rev-vdW-DF2 run on trigonal ordered In0.25Ga0.75S [No. 156], +2% biaxial strain parallel to (0001), zero out-of-plane strain finished: hole effective mass mh* harmonically averaged over directions = 0.324 m0, strain energy = 6.177 meV/atom, ⟨σ∥⟩ (tension positive) = 2.253 GPa
DFT-LDA run on tetragonal N4PbSi2 [No. 122] finished: hole effective mass mh* harmonically averaged over directions = 3.314 m0
mBJ run on monoclinic LAO [No. 11] (remark: doubtful) finished: hole effective mass mh* harmonically averaged over directions = 1.737 m0
r2SCAN meta-GGA run on orthorhombic Br3CsCu2 [No. 63], uniaxial [010] strain of -0.5% finished: hole effective mass mh* harmonically averaged over directions = 2.031 m0, strain energy = 0.050 meV/atom, uniaxial normal stress (compression negative) = -0.046 GPa
DFT (PBEsol) run on rhombohedral C2SiZr [No. 160], at a pressure of 2.5 GPa finished: hole effective mass mh* harmonically averaged over directions = 0.872 m0
r2SCAN meta-GGA run on MoS7TeW3, 2D form, biaxial in-plane strain ε = -1.2% finished: hole effective mass mh* harmonically averaged over directions = 0.490 m0, strain energy = 4.997 meV/atom, average in-plane stress (tensile positive) = -2.179 N/m
r2SCAN+rVV10 run on monoclinic LuO7Si2Y [No. 12] finished: hole effective mass mh* harmonically averaged over directions = 2.617 m0
PBE+D3(BJ) run on monoclinic ordered W0.2Mo0.8S2 [No. 8], +3% biaxial strain parallel to (100), zero out-of-plane strain finished: hole effective mass mh* harmonically averaged over directions = 0.635 m0, strain energy = 20.75 meV/atom, ⟨σ∥⟩ (tension positive) = 6.285 GPa
DFT (PBEsol) run on rhombohedral AlGaIn2O6 [No. 146] (remark: doubtful) finished: hole effective mass mh* harmonically averaged over directions = 1.592 m0
DFT (PBE) run on triclinic GeN4OSeSi3 [No. 1] (remark: doubtful) finished: hole effective mass mh* harmonically averaged over directions = 1.967 m0
WC run on cubic BTO, uniaxial [110] strain of +1.5% finished: hole effective mass mh* harmonically averaged over directions = 1.119 m0, strain energy = 2.533 meV/atom, uniaxial normal stress (compression negative) = 4.285 GPa
r2SCAN meta-GGA run on InSc3N4 [Pmm2], +3% biaxial strain in the (001) plane (remark: doubtful) finished: hole effective mass mh* harmonically averaged over directions = 0.409 m0
DFT (PBEsol) run on tetragonal O8Sc2TaV [No. 82], -1.5% (001) biaxial strain finished: hole effective mass mh* harmonically averaged over directions = 2.006 m0, strain energy = 6.256 meV/atom, ⟨σ∥⟩ (tension positive) = -6.495 GPa
AM05 run on monoclinic CGe7Si8 [No. 5], +1.5% (001) biaxial strain (remark: doubtful: the gap is so narrow that the bands may be inverted) finished: hole effective mass mh* harmonically averaged over directions = 0.180 m0
DFT (PBEsol) run on monoclinic O7ScSi2Y [No. 5] finished: hole effective mass mh* harmonically averaged over directions = 2.344 m0
r2SCAN meta-GGA run on trigonal B2GaN2P [No. 156] finished: hole effective mass mh* harmonically averaged over directions = 0.363 m0
DFT-LDA run on orthorhombic niobium(V) oxide [No. 25], -0.5% (010) biaxial strain finished: hole effective mass mh* harmonically averaged over directions = 1.873 m0
DFT (PBEsol) run on monoclinic GeIn2O7Si [No. 8], uniaxial [100] strain of -1% (remark: doubtful) finished: hole effective mass mh* harmonically averaged over directions = 2.124 m0
DFT (PBE) run on cubic silver metaphosphate [No. 227] (remark: doubtful: the gap is so narrow that the bands may be inverted) finished: hole effective mass mh* harmonically averaged over directions = 1.589 m0
DFT (PBE) run on rhombohedral ordered Sn0.5Ge2.5N4 [No. 166], uniaxial [1-100] strain of +1% (remark: doubtful) finished: hole effective mass mh* harmonically averaged over directions = 0.826 m0
DFT (PBE) run on orthorhombic lanthanum trifluoride [No. 62], uniaxial [100] strain of -1% (remark: doubtful) finished: hole effective mass mh* harmonically averaged over directions = 7.432 m0
r2SCAN meta-GGA run on monoclinic tantala [No. 8] finished: hole effective mass mh* harmonically averaged over directions = 2.279 m0
r2SCAN meta-GGA run on rhombohedral Ba2LaO6Sb [No. 148], -2% (0001) biaxial strain (remark: doubtful) finished: hole effective mass mh* harmonically averaged over directions = 7.151 m0
mBJ run on smithsonite (zinc carbonate), +1.5% (10-10) biaxial strain finished: hole effective mass mh* harmonically averaged over directions = 1.971 m0
DFT (PBEsol) run on MgZnSe2 [P3m1] finished: hole effective mass mh* harmonically averaged over directions = 0.406 m0
DFT (PBE) run on monoclinic ClH2Na2Sb [No. 6], at a pressure of 1 GPa (remark: doubtful) finished: hole effective mass mh* harmonically averaged over directions = 0.783 m0
r2SCAN meta-GGA run on monoclinic ordered Cd0.75Zn0.25S [No. 6] finished: hole effective mass mh* harmonically averaged over directions = 0.463 m0
rev-vdW-DF2 run on trigonal lead metaantimonate [No. 162], +1.6% (10-10) biaxial strain finished: hole effective mass mh* harmonically averaged over directions = 0.709 m0, strain energy = 3.496 meV/atom, ⟨σ∥⟩ (tension positive) = 2.212 GPa
rSCAN run on HfS8Sn3, 2D form finished: hole effective mass mh* harmonically averaged over directions = 0.379 m0
DFT (PBE) run on Li2PdBr4 [P4/mmm] finished: hole effective mass mh* harmonically averaged over directions = 1.791 m0
vdW-DF2 run on orthorhombic BaO6SrZr2 [No. 38] (remark: doubtful) finished: hole effective mass mh* harmonically averaged over directions = 1.317 m0
GLLB-SC run on Hf3S4Se2, sheet, -0.75% biaxial strain in its plane finished: hole effective mass mh* harmonically averaged over directions = 0.258 m0